First-principles data

| crystal | space group | case | functional | remark | result |
|---|---|---|---|---|---|
| wurtzite GaN | P6_3mc | K at the Ga position (KGa) | HSE06 | - | (0/+1) level relative to the valence band maximum 0.83 eV; (0/+1) level's depth below the conduction band minimum 2.37 eV; (−1/0) level relative to the valence band maximum 1.15 eV; (−1/0) level's depth below the conduction band minimum 2.05 eV; (−2/−1) level relative to the valence band maximum 1.58 eV; (−2/−1) level's depth below the conduction band minimum 1.62 eV |
| monoclinic ScWN3 | P2_1/m | W-on-Sc antisite (WSc) | r²SCAN with HSE06 band edges | - | number of singly occupied orbitals in the +3 charge state 0.00; number of singly occupied orbitals in the +2 charge state 1; number of singly occupied orbitals in the +1 charge state 2; number of singly occupied orbitals in the -1 charge state 0.00 |
| zinc-blende GaAs | F-43m | interstitial H | HSE06 | shallow levels aren't counted | highest thermodynamically stable charge state 1 e; lowest stable charge state q_min -1 e |
| monoclinic Cu6Zn3Sn3Se4S8 (20-1) surface | Cm | terminated by Zn3Sn3S6 over Cu6Se4S2, from the bulk band edges | HSE06 | - | VBM depth below vacuum 5.5 eV |